transition-state theory with Eckart tunneling on ωB97M-V//ωB97X-D3(BJ) run on gas-phase ligand-exchange reaction MoF₆ + GeH₄ → MoHF₅ + GeH₃F (remark: not checked against measurements) finished: log10(k∞/cm³ molecule⁻¹ s⁻¹) at 100 °C = -29.0, log10(k∞/cm³ molecule⁻¹ s⁻¹) at 200 °C = -25.6, log10(k∞/cm³ molecule⁻¹ s⁻¹) at 300 °C = -23.3, log10(k∞/cm³ molecule⁻¹ s⁻¹) at 400 °C = -21.7
transition-state theory with Eckart tunneling on PW6B95-D3(BJ)//ωB97X-D3(BJ) run on gas-phase ligand exchange InF3 + Si(CH3)3(N(CH3)2) → In(N(CH3)2)F2 + SiF(CH3)3 (remark: not checked against measurements; overstated, as the saddle lies below the reactants) finished: log10(k∞/cm³ molecule⁻¹ s⁻¹) at 100 °C = -9.6, log10(k∞/cm³ molecule⁻¹ s⁻¹) at 200 °C = -10.0, log10(k∞/cm³ molecule⁻¹ s⁻¹) at 300 °C = -10.9, log10(k∞/cm³ molecule⁻¹ s⁻¹) at 400 °C = -11.7
transition-state theory with Eckart tunneling on ωB97M-V//ωB97X-D3(BJ) run on the gas-phase oxidative addition Pt(CH2CHCH2)2 + H2O → PtH(CH2CHCH2)2(OH) (remark: this method missed its lab check on rates; part of the path wasn't followed, so the barrier may be higher; may be far slower at low pressure) finished: log10(k∞/cm³ molecule⁻¹ s⁻¹) at 100 °C = -40.8, log10(k∞/cm³ molecule⁻¹ s⁻¹) at 200 °C = -34.8, log10(k∞/cm³ molecule⁻¹ s⁻¹) at 300 °C = -30.9, log10(k∞/cm³ molecule⁻¹ s⁻¹) at 400 °C = -28.1
transition-state theory with Eckart tunneling on CCSD(T)//ωB97X-D3(BJ) run on homogeneous gas-phase protolytic reaction between SiCl(CH₃)₃ and HI producing SiClI(CH₃)₂ and CH₄ (remark: the same calculation in ωB97M-V missed its lab check on rates; its basis overbinds saddles with such heavy atoms, so the barrier is probably too low) finished: log10(k∞/cm³ molecule⁻¹ s⁻¹) at 100 °C = -35.6, log10(k∞/cm³ molecule⁻¹ s⁻¹) at 200 °C = -30.9, log10(k∞/cm³ molecule⁻¹ s⁻¹) at 300 °C = -27.8, log10(k∞/cm³ molecule⁻¹ s⁻¹) at 400 °C = -25.6
transition-state theory with Eckart tunneling on r2SCAN-D4//ωB97X-D3(BJ) run on gas-phase protolysis RuCp2 + CH3CH2OH → Ru(CH3CH2O)Cp + CpH (remark: the same calculation in ωB97M-V missed its lab check on rates) finished: log10(k∞/cm³ molecule⁻¹ s⁻¹) at 100 °C = -39.8, log10(k∞/cm³ molecule⁻¹ s⁻¹) at 200 °C = -33.0, log10(k∞/cm³ molecule⁻¹ s⁻¹) at 300 °C = -29.1, log10(k∞/cm³ molecule⁻¹ s⁻¹) at 400 °C = -26.8
transition-state theory with Eckart tunneling on ωB97M-V//ωB97X-D3(BJ) run on gas-phase protolysis Rh(MeCp)(chd) + HI → Rh(chd)I + MeCpH, MeCpH: 1-methylcyclopentadiene, chd: 1,3-cyclohexadiene (remark: this method missed its lab check on rates) finished: log10(k∞/cm³ molecule⁻¹ s⁻¹) at 100 °C = -22.2, log10(k∞/cm³ molecule⁻¹ s⁻¹) at 200 °C = -20.4, log10(k∞/cm³ molecule⁻¹ s⁻¹) at 300 °C = -19.2, log10(k∞/cm³ molecule⁻¹ s⁻¹) at 400 °C = -18.4
transition-state theory with Eckart tunneling on PW6B95-D3(BJ)//ωB97X-D3(BJ) run on homogeneous gas-phase protolytic reaction between AlH(CH₃)I and HI producing AlHI₂ and CH₄ (remark: the same calculation in ωB97M-V missed its lab check on rates) finished: log10(k∞/cm³ molecule⁻¹ s⁻¹) at 100 °C = -15.2, log10(k∞/cm³ molecule⁻¹ s⁻¹) at 200 °C = -14.9, log10(k∞/cm³ molecule⁻¹ s⁻¹) at 300 °C = -14.6, log10(k∞/cm³ molecule⁻¹ s⁻¹) at 400 °C = -14.4
transition-state theory with Eckart tunneling on PBE0-D3(BJ)//ωB97X-D3(BJ) run on homogeneous gas-phase protolytic reaction between In(CH₃)₃ and PH₃ producing In(CH₃)₂(PH₂) and CH₄ (remark: the same calculation in ωB97M-V missed its lab check on rates) finished: log10(k∞/cm³ molecule⁻¹ s⁻¹) at 100 °C = -26.5, log10(k∞/cm³ molecule⁻¹ s⁻¹) at 200 °C = -23.9, log10(k∞/cm³ molecule⁻¹ s⁻¹) at 300 °C = -22.1, log10(k∞/cm³ molecule⁻¹ s⁻¹) at 400 °C = -20.8
transition-state theory with Eckart tunneling on PW6B95-D3(BJ)//ωB97X-D3(BJ) (ωB97X-V for some structures) run on gas-phase ligand-exchange reaction Mo(CH₃)F₅ + Al(CH₃)₃ → Mo(CH₃)₂F₄ + Al(CH₃)₂F (remark: not checked against measurements; overstated, as the saddle lies below the reactants) finished: log10(k∞/cm³ molecule⁻¹ s⁻¹) at 100 °C = -9.9, log10(k∞/cm³ molecule⁻¹ s⁻¹) at 200 °C = -10.9, log10(k∞/cm³ molecule⁻¹ s⁻¹) at 300 °C = -11.6, log10(k∞/cm³ molecule⁻¹ s⁻¹) at 400 °C = -12.1
transition-state theory with Eckart tunneling on ωB97M-V//ωB97X-D3(BJ) run on homogeneous gas-phase silylation step RuCl₄ + SiH₂Cl₂ → Ru(SiHCl₂)Cl₃ + HCl (remark: not checked against measurements; a ground state's spin is unsure; part of the path wasn't followed, so the barrier may be higher; needs a change of spin, so may be far slower; a path in another spin may be far faster) finished: log10 of the high-pressure-limit rate constant (cm³ molecule⁻¹ s⁻¹) for the singlet pathway at 100 °C = -26.7, log10 of the high-pressure-limit rate constant (cm³ molecule⁻¹ s⁻¹) for the singlet pathway at 200 °C = -24.1, log10 of the high-pressure-limit rate constant (cm³ molecule⁻¹ s⁻¹) for the singlet pathway at 300 °C = -22.3, log10 of the high-pressure-limit rate constant (cm³ molecule⁻¹ s⁻¹) for the singlet pathway at 400 °C = -21.0
transition-state theory with Eckart tunneling on PW6B95-D3(BJ)//ωB97X-D3(BJ) run on gas-phase reaction Al(CH3CH(CH3)O)(CH3)2 + SiF(OSiH3)3 → Al(CH3CH(CH3)O)(CH3)F + Si(CH3)(OSiH3)3, second reactant: a molecular model of a fluoride; surface modeled: silica (remark: not checked against measurements; a lower saddle may exist) finished: log10(k∞/cm³ molecule⁻¹ s⁻¹) at 100 °C = -24.6, log10(k∞/cm³ molecule⁻¹ s⁻¹) at 200 °C = -23.2, log10(k∞/cm³ molecule⁻¹ s⁻¹) at 300 °C = -22.2, log10(k∞/cm³ molecule⁻¹ s⁻¹) at 400 °C = -21.5
transition-state theory with Eckart tunneling on PW6B95-D3(BJ)//ωB97X-D3(BJ) run on the gas-phase oxidative addition IrH(CO)3 + CH3CH2I → IrH(C2H5)I(CO)3 (remark: the same calculation in ωB97M-V missed its lab check on rates; may be far slower at low pressure; backside and radical paths weren't searched) finished: log10(k∞/cm³ molecule⁻¹ s⁻¹) at 100 °C = -30.2, log10(k∞/cm³ molecule⁻¹ s⁻¹) at 200 °C = -27.1, log10(k∞/cm³ molecule⁻¹ s⁻¹) at 300 °C = -25.0, log10(k∞/cm³ molecule⁻¹ s⁻¹) at 400 °C = -23.5
transition-state theory with Eckart tunneling on PW6B95-D3(BJ)//ωB97X-D3(BJ) run on the gas-phase protolysis Ti(N(CH3)2)2Cl2 + HCOOH → Ti(N(CH3)2)2(HCOO)Cl + HCl (remark: the same calculation in ωB97M-V missed its lab check on rates; a lower saddle may exist) finished: log10(k∞/cm³ molecule⁻¹ s⁻¹) at 100 °C = -16.3, log10(k∞/cm³ molecule⁻¹ s⁻¹) at 200 °C = -16.1, log10(k∞/cm³ molecule⁻¹ s⁻¹) at 300 °C = -15.9, log10(k∞/cm³ molecule⁻¹ s⁻¹) at 400 °C = -15.7
transition-state theory with Eckart tunneling on PBE0-D3(BJ)//ωB97X-D3(BJ) run on gas-phase ligand exchange Sn(CH3)4 + Si(CH3)3(N(CH3)2) → Sn(N(CH3)2)(CH3)3 + Si(CH3)4 (remark: not checked against measurements) finished: log10(k∞/cm³ molecule⁻¹ s⁻¹) at 100 °C = -47.2, log10(k∞/cm³ molecule⁻¹ s⁻¹) at 200 °C = -40.9, log10(k∞/cm³ molecule⁻¹ s⁻¹) at 300 °C = -36.7, log10(k∞/cm³ molecule⁻¹ s⁻¹) at 400 °C = -33.7
transition-state theory with Eckart tunneling on r2SCAN-D4//ωB97X-D3(BJ) (ωB97X-V for some structures) run on addition channel of the gas-phase MoOCl₃ + Si₂H₆ reaction leading to Mo(SiH₃O)(SiH₃)Cl₃ (remark: not checked against measurements; may be far slower at low pressure) finished: log10(k∞/cm³ molecule⁻¹ s⁻¹) at 100 °C = -26.5, log10(k∞/cm³ molecule⁻¹ s⁻¹) at 200 °C = -24.2, log10(k∞/cm³ molecule⁻¹ s⁻¹) at 300 °C = -22.6, log10(k∞/cm³ molecule⁻¹ s⁻¹) at 400 °C = -21.5
transition-state theory with Eckart tunneling on ωB97M-V//ωB97X-D3(BJ) run on gas-phase insertion reaction of SiF₂ with RhH(CO)₄ giving Rh(SiHF₂)(CO)₄ (remark: this method missed its lab check on rates; may be far slower at low pressure) finished: log10(k∞/cm³ molecule⁻¹ s⁻¹) at 100 °C = -29.4, log10(k∞/cm³ molecule⁻¹ s⁻¹) at 200 °C = -26.3, log10(k∞/cm³ molecule⁻¹ s⁻¹) at 300 °C = -24.2, log10(k∞/cm³ molecule⁻¹ s⁻¹) at 400 °C = -22.8
transition-state theory with Eckart tunneling on r2SCAN-D4//ωB97X-D3(BJ) run on the gas-phase reaction CoCp(CO)2 + Si(OCH3)(OSiH3)3 → Co(CH3O)(CO)2 + Si(OSiH3)3(cyclo[CHCHCHCHCH]), second reactant: a molecular model of a methoxy group; surface modeled: silica (remark: not checked against measurements; a lower saddle may exist; needs a change of spin, so may be far slower; another path, which needs no crossing of spins, may set the rate) finished: log₁₀ k∞ at 100 °C (triplet PES, k∞ in cm³ molec⁻¹ s⁻¹) = -45.0, log₁₀ k∞ at 200 °C (triplet PES, k∞ in cm³ molec⁻¹ s⁻¹) = -39.0, log₁₀ k∞ at 300 °C (triplet PES, k∞ in cm³ molec⁻¹ s⁻¹) = -35.0, log₁₀ k∞ at 400 °C (triplet PES, k∞ in cm³ molec⁻¹ s⁻¹) = -32.3
transition-state theory with Eckart tunneling on r2SCAN-D4//ωB97X-D3(BJ) run on the gas-phase protolysis SiCl4 + CH3C(O)OH → SiCl3OC(CH3)(O) + HCl (remark: the same calculation in ωB97M-V missed its lab check on rates; part of the path wasn't followed, so the barrier may be higher) finished: log10(k∞/cm³ molecule⁻¹ s⁻¹) at 100 °C = -21.7, log10(k∞/cm³ molecule⁻¹ s⁻¹) at 200 °C = -20.2, log10(k∞/cm³ molecule⁻¹ s⁻¹) at 300 °C = -19.3, log10(k∞/cm³ molecule⁻¹ s⁻¹) at 400 °C = -18.6
transition-state theory with Eckart tunneling on r2SCAN-D4//ωB97X-D3(BJ) run on vapor-phase oxidative addition (OA) step Mo(C₆H₆)(CO)₂ + CH₃OH → MoH(C₆H₆)(CH₃O)(CO)₂ (remark: the same calculation in ωB97M-V missed its lab check on rates; may be far slower at low pressure) finished: log10(k∞/cm³ molecule⁻¹ s⁻¹) at 100 °C = -14.2, log10(k∞/cm³ molecule⁻¹ s⁻¹) at 200 °C = -14.2, log10(k∞/cm³ molecule⁻¹ s⁻¹) at 300 °C = -14.2, log10(k∞/cm³ molecule⁻¹ s⁻¹) at 400 °C = -14.1
transition-state theory with Eckart tunneling on r2SCAN-D4//ωB97X-D3(BJ) run on gas-phase oxidative addition Cu(hfac) + CH3OH → CuH(CH3O)(hfac), hfac: hexafluoroacetylacetonate (remark: the same calculation in ωB97M-V missed its lab check on rates; in ωB97M-V at 300 °C it's limited by the product's own Gibbs energy, so only an upper bound; a species has a lower, rearranged form; may be far slower at low pressure) finished: log10(k∞/cm³ molecule⁻¹ s⁻¹) at 100 °C = -20.4, log10(k∞/cm³ molecule⁻¹ s⁻¹) at 200 °C = -19.2, log10(k∞/cm³ molecule⁻¹ s⁻¹) at 300 °C = -18.4, log10(k∞/cm³ molecule⁻¹ s⁻¹) at 400 °C = -17.8
transition-state theory with Eckart tunneling on PW6B95-D3(BJ)//ωB97X-D3(BJ) run on homogeneous gas-phase protolytic reaction between AlH(CH₃)₂ and H₂O₂ producing AlH(CH₃)(OOH) and CH₄ (remark: the same calculation in ωB97M-V missed its lab check on rates; overstated, as the saddle lies below the reactants) finished: log10(k∞/cm³ molecule⁻¹ s⁻¹) at 100 °C = -13.9, log10(k∞/cm³ molecule⁻¹ s⁻¹) at 200 °C = -13.9, log10(k∞/cm³ molecule⁻¹ s⁻¹) at 300 °C = -13.9, log10(k∞/cm³ molecule⁻¹ s⁻¹) at 400 °C = -13.9
transition-state theory with Eckart tunneling on PBE0-D3(BJ)//ωB97X-D3(BJ) run on vapor-phase oxidative addition (OA) step Ru(CO)₄ + HF → RuHF(CO)₄ (remark: the same calculation in ωB97M-V missed its lab check on rates; may be far slower at low pressure) finished: log10(k∞/cm³ molecule⁻¹ s⁻¹) at 100 °C = -23.1, log10(k∞/cm³ molecule⁻¹ s⁻¹) at 200 °C = -21.0, log10(k∞/cm³ molecule⁻¹ s⁻¹) at 300 °C = -19.6, log10(k∞/cm³ molecule⁻¹ s⁻¹) at 400 °C = -18.6
transition-state theory with Eckart tunneling on r2SCAN-D4//ωB97X-D3(BJ) run on the gas-phase protolysis TaI5 + CH3CH(CH3)OH → Ta(CH3CH(CH3)O)I4 + HI (remark: the same calculation in ωB97M-V missed its lab check on rates; overstated, as the saddle lies below the reactants) finished: log10(k∞/cm³ molecule⁻¹ s⁻¹) at 100 °C = -13.3, log10(k∞/cm³ molecule⁻¹ s⁻¹) at 200 °C = -13.8, log10(k∞/cm³ molecule⁻¹ s⁻¹) at 300 °C = -14.1, log10(k∞/cm³ molecule⁻¹ s⁻¹) at 400 °C = -14.3
transition-state theory with Eckart tunneling on ωB97M-V//ωB97X-D3(BJ) run on the gas-phase oxidative addition MoI4 + CH3OH → MoH(CH3O)I4 (remark: this method missed its lab check on rates; spin-contaminated; needs a change of spin, so may be far slower; may be far slower at low pressure; a path in another spin may be far faster) finished: log10 of the high-pressure-limit rate constant (cm³ molecule⁻¹ s⁻¹) for the singlet pathway at 100 °C = -42.4, log10 of the high-pressure-limit rate constant (cm³ molecule⁻¹ s⁻¹) for the singlet pathway at 200 °C = -36.3, log10 of the high-pressure-limit rate constant (cm³ molecule⁻¹ s⁻¹) for the singlet pathway at 300 °C = -32.3, log10 of the high-pressure-limit rate constant (cm³ molecule⁻¹ s⁻¹) for the singlet pathway at 400 °C = -29.4